Calculated properties

RPBE//rev-vdW-DF2 predicts that the reaction Ru(CH3)Cp(CO)2* → Ru(CH3)Cp(CO)* + CO* on Ru(0001) precovered with 7.5 NH per nm² (periodic surface cell of 1.59 square nanometres) (remark: the layer has a lower arrangement that the search missed) has a transition-state energy referenced to the vapour-phase reactant of 0.81 eV and a change in transition-state energy from the clean surface, with both energies relative to the gas of 1.25 eV.
r2SCAN meta-GGA predicts that Ag on Si's site in alpha-quartz SiO2 (P3221) (net spin 1 μB at charge -2 and 0 μB at charge -3, in a metastable form at charge -2) (remark: an unsure charge correction; this method missed its lab check) has a transition level ε(2−/3−) measured from the VBM of 5.24 eV and a transition level ε(2−/3−) measured down from the CBM of 1.37 eV.
optB86b-vdW on r²SCAN geometries predicts that Rh replacing W (RhW) in Si2W (I4/mmm) (remark: not checked against measurements; may not be converged with the cell's size) has a defect formation energy of dissolved Rh, chemical potentials fixed by bulk Rh and bulk W of 0.80 eV.
rev-vdW-DF2//r²SCAN+rVV10 gives the ligand transfer F* + SiBr4 → Br* + SiFBr3, which hands Br to a top Zr atom (originally bonded to 5 F and 3 O) on fluorinated monoclinic ZrO2(-111), with 18.0 F per nm² (1.33 nm² cell) (remark: not checked against measurements; the product has a lower form; the starting site has a lower form; the surface is metastable, as it has a lower form) a reaction energy from the separated reactants to the separated products of 0.70 eV and an energy of the desorbed gaseous product relative to its adsorbed state of 0.64 eV.
r2SCAN meta-GGA predicts that C replacing O next to Zr replacing Al (CO–ZrAl) in alpha-Al2O3 (R-3c) (lowest-energy configuration for each charge state) (remark: not checked against measurements) has an Ω_rel at q = 0 of 15.7 Å^3.
ωB97X-D3(BJ) predicts that the gas-phase protolysis MgCp2 + CH3OH → Mg(CH3O)Cp + CpH has an entropy change of the reaction at 298 K and 1 bar of 28.9 J/(mol K) and a ΔZPE_rxn of -3.1 kJ mol⁻¹.
r2SCAN meta-GGA predicts that the recoil ejection of Hf from the surface of hydroxylated monoclinic HfO2(-111), with 2.3 terminal OH and 2.3 bridging OH per nm² (kick along the outward normal to the Hf atom, which has 6 Hf-O bonds to the surface and lies 2.28 Å below the highest atom, 1.31 nm² cell at 0 K) has a mean hafnium-oxygen bond length to the surface before the kick of 2.11 Å, an atoms-in-molecules (AIM) charge on the kicked Hf before the impulse of 2.63 e and a mean Bader charge on the bonded O neighbors before the kick of -1.32 e.
r²SCAN+rVV10 predicts that the reaction Al-O + NH3 → Al-NH2 + H-O of one molecule with one Al-O bond in amorphous LaAlO3 (at one 1.76 Å bond picked as typical, with the attacked Al bonded to 4 O, and the leaving O to 2 Al and 1 La at angles of 120° and 134° to the bond, with the molecule beside it, before it reacts) (remark: a learned potential made the glass; other bonds change too) has a Bader charge on the attacked Al atom of 2.48 e, a Bader charge of the leaving oxygen of -1.60 e, a Bader charge q of the N from the incoming molecule of -1.47 e and a Bader charge on the transferred H atom of 0.43 e.
DD-PBE0 on HSE06 geometries predicts that Mg replacing Ga next to Mg replacing Ga (MgGa–MgGa) in GaP (charge -1, spin 1/2, about C2v symmetry, nucleus: Ga with 4 P at 2.31 to 2.37 Å, 2.31 Å from the atom with the most spin, mean of 2 alike) (remark: probably depends on the cell's size) has a net spin within the atom's Voronoi cell of 0.001 electrons.
RPBE//r²SCAN+rVV10 predicts that the etch reaction LaCl3(s) + CF3COOH(g) → LaCl2(CF3COO)(g) + HCl(g) of LaCl3 in its bulk form (P63/m) (remark: only r2SCAN+rVV10 has a lab check's verdict) has an energy of the overall reaction per atom removed of 1.34 eV.
r²SCAN+rVV10//rev-vdW-DF2 gives the reaction Al(dmap)Cl* → Al(dmap)* + Cl* on Al/Cu-terminated η2-CuAl(001) (axes b < c < a) (dmap: 1-dimethylamino-2-propoxide) (remark: the same calculation in rev-vdW-DF2 missed its lab check; the saddle has no imaginary mode on a rigid slab) an activation barrier relative to the adsorbed reactant of 0.47 eV.
HSE06 ΔSCF gives a Si atom (bonded to 4 O at 1.58 to 1.80 Å; 2.6 Å from the defect's centre; 3.8 Å into the amorphous SiO2 from the interface) at an O vacancy (charge +2; 5.4 Å into the amorphous SiO2 from the interface) in a stack of SiO2 on (1-100)-oriented SiC (4H polytype) (remark: atoms' shifts narrowly missed their lab check; one small model of the interface; the frozen core made Si's shifts 12% too large in test molecules) a ΔBE (Si 2p, same atom, with defect minus without) of 2.32 eV.
r²SCAN on r²SCAN+rVV10 geometries gives the reaction Si-O + H2S → Si-SH + H-O of one molecule with one Si-O bond in glassy phosphosilicate network of composition Si32P4O74 with 0.125 P atoms per Si (attack on the Si of an SiO4 unit at one 1.62 Å bond chosen for a low saddle point, leaving O shared by 2 Si with a bridging angle of 132°) (remark: barely checked against measurements; the glass is a bond-switching model; probably about 0.2 eV too low, to judge by coupled cluster on molecules) a transition state energy E_TS (referenced to the free gas and pristine glass) of 1.51 eV and an activation energy relative to the molecule's lowest-energy state next to the bond of 1.38 eV.
rev-vdW-DF2 gives the reaction N2O* → NO* + N* on Mo(110) precovered with 1.7 C6H6 per nm² (1.75 nm² cell) (remark: the barrier may be too high, as the path starts above the reactants' lowest state; the layer rearranges into a higher form than its reference, and a lower one may exist; a lower path, on which other bonds change too, may exist) a breaking N–N bond length in the transition state of 1.77 Å, a magnitude of the imaginary frequency at the transition state in the rigid-slab approximation of 372 cm⁻¹, a transition-state net Bader charge of the adsorbate of -1.81 e and a ZPE correction to the forward barrier of -0.05 eV.
optB88-vdW//rev-vdW-DF2 gives C2H5/Rh(111) with 1.9 acac nm⁻² preadsorbed (1.57 nm² cell, acac: acetylacetonate) (remark: the same calculation in rev-vdW-DF2 missed its lab check on clean surfaces) a formation energy with CH4(g) and H2(g) as reference states of 0.81 eV.
DFT (PBEsol) gives randomly placed S atoms on N sites in TiN (Fm-3m) (12.0 per 100 lattice sites, or 24% of the N sites) a mass per unit volume of 5.15 g/cc and a relative volume difference from the pristine crystal with the same number of sites (uncertain by 0.5 percentage points or more) of 14.4 %.